cubic Cl6 Cs2 Rb1 V1 (Fm3̄m) by r2SCAN+U+rVV10 → electron effective mass m* 21.00 m_0
orthorhombic Ag1 Ni1 O4 Pt1 (Imma) by r2SCAN+U → ρλ along the worst axis 141 ×10⁻¹⁶ Ω m², degree of spin polarization of the current 100 %